DFT results

In3O (P6_322, No. 182) by r²SCAN => atomic volume 21 Å^3/atom
Co3Pd4Ni (Pmm2), -1% uniaxial strain along [010] by PBEsol => a-axis length 2.661 Å, b 4.188 Å, unit cell dimension c 9.081 Å, mass density 10.85 g/cm³, mean NN distance 2.560 Å, d_min(Pd–first shell) 2.558 Å
MgPb3S4 (C2/m) by PBEsol => atomic volume 24 Å^3/atom
Lu5Ni2Ru4Y (I4/mmm, No. 139), under an applied pressure of 4.5 GPa by r²SCAN => atomic volume 18 Å^3/atom
PdTi austenite, under an applied pressure of 5 GPa by LDA => DOS near E_F (about ±0.2 eV) 1.472 states/eV per atom, average Fermi velocity 3.792 10⁵ m/s
Ti2InSi (P4/mmm) by PBEsol => minimum optical phonon frequency ω_min at the Γ point (imaginary modes negative) 113.9 cm-1
AgCa2ScTe4 (P2/m, No. 10) by LDA (remark: doubtful: it includes the strain energy of another functional's geometry) => E_f -1.1 eV per atom
Rb2S4SrZn2 (C2/m, No. 12) by HSE06 => calculated lowest direct band-gap energy E_dir 3.393 eV
Ag4In3Ni (P2/m, No. 10), +3% isotropic strain within the (100) plane by WC => DOS near E_F (about ±0.2 eV) 0.369 states/eV per atom
Al2TaC2 (Immm) by r²SCAN => atomic volume 12 Å^3/atom
As2BIn2Sb (Imm2, No. 44), uniaxial strain ε = +0.5% along [100] by r²SCAN => atomic volume 25 Å^3/atom
LaAgIn5 (P4/mmm), -2.25% biaxial strain in the (001) plane, other dimensions held by PBEsol (remark: doubtful) => DOS near E_F (about ±0.2 eV) 0.413 states/eV per atom
S7Sn3TeZr (P3m1, No. 156), [1-100] axis strained by +1.6%, remaining dimensions unchanged by LDA => DOS near E_F (about ±0.4 eV) 0.161 states/eV per atom
As8Ga5In3 (R3m, No. 160), R3m-type order, 12% pairs of dissimilar atoms by mBEEF (remark: doubtful: it includes the strain energy of another functional's geometry) => E_f -0.4 eV per atom
B4FePd3 (Pmm2, No. 25), up-up-down spin configuration by r²SCAN (remark: doubtful) => energy referenced to the calculation started from parallel spins -3.452 meV per Fe atom
BiCuIn2Se2 (I-4m2, No. 119) by r²SCAN => atomic volume 29 Å^3/atom
Mo3Sb7 (Im-3m), +2% uniaxial strain along [001], other dimensions held by PET-OMat-S (machine-learned potential) => ΔE vs. the undeformed cell 4.630 meV atom⁻¹, σ_uniaxial (tensile > 0) 3.161 GPa
CdLi2Si (F-43m, No. 216) by mTASK => hole effective mass m_h* harmonically averaged over directions 0.129 m₀
chalcopyrite ZnGeP2 (I-42d), -1% biaxial strain in the (110) plane by revM06 => calculated lowest direct band-gap energy E_dir 3.186 eV; vs lab value: unstrained ZnGeP2 (chalcopyrite, I-42d): smallest direct gap 2.37 eV (300 K, A transition, pseudodirect material)
AlGaN2 (P3m1, No. 156) by HSE06@PBE => calculated lowest direct band-gap energy E_dir 4.219 eV
Rb4ZrTiSb4 (I222) by DD-RSH-CAM => calculated energy gap 0.9 eV
MnRu (P4/mmm, No. 123) by PBEsol+DMFT => largest local d moment surviving at long times in the paramagnet 1.397 μ_B, maximum equal-time d-shell moment 2.470 μ_B, mass enhancement m*/m 2.529
AuSbTe2 (Amm2) by RPA@r2SCAN => E_f 0.0 eV per atom
GaIn6Sr2 (P-3m1, No. 164) by HSE06 => E_f -0.3 eV per atom
Cd5Se3Te3Zn (Pm, No. 6) by HSE06 => calculated lowest direct band-gap energy E_dir 1.004 eV
CsScTe2 (P6_3/mmc, No. 194) by SevenNet-0 (machine-learned potential) => second-order elastic constant C44 8.74 GPa, isotropic Poisson ratio (VRH) 0.306, longitudinal sound velocity v_l (polycrystalline) 2.688 km s⁻¹, speed of sound (shear waves, polycrystal) 1.420 km s⁻¹, Debye temperature from elastic wave velocities 141.8 K
Mo2Nb3Ta2 (R-3m, No. 166) by PBEsol => second-order elastic constant C33 315.2 GPa, second-order elastic constant C44 77.77 GPa, isotropic Poisson ratio (VRH) 0.382, longitudinal sound velocity v_l (polycrystalline) 4.963 km s⁻¹, speed of sound (shear waves, polycrystal) 2.171 km s⁻¹, Debye temperature from elastic wave velocities 284.9 K
NbSeSi (P4/nmm, No. 129), +1.6% isotropic strain within the (001) plane by rev-vdW-DF2 => DOS near E_F (about ±0.2 eV) 0.471 states/eV per atom, ΔE vs. the undeformed cell 7.000 meV atom⁻¹, average in-plane normal stress (+ tensile, − compressive) 3.749 GPa
LiLa2FeO6 (R-3), +0.75% uniaxial strain along [0001] by PBEsol (remark: not the ground state) => net spin moment 0.3 μB per atom
CaCoO8S2 (C2/m, No. 12), uniaxial strain ε = -0.5% along [100] by HSE06 => largest O–ligand distance in the first coordination shell 1.481 Å, ⟨ε_⊥⟩ 0.090 %
Be2NaP3Zn2 (R-3m, No. 166), R-3m-type order, 100% pairs of dissimilar atoms by HSE06 => threshold energy for strong absorption (10 per micrometer) 2.579 eV, R at 589 nm 28.84 %, 589 nm refractive index 3.319, 589 nm extinction coefficient 0.018, 193 nm refractive index 1.936, 193 nm extinction coefficient 3.069
SeTe2 (P6_3mc, No. 186), [0001] axis strained by +3%, remaining dimensions unchanged by rev-vdW-DF2 => effective mass of electrons 0.09 m₀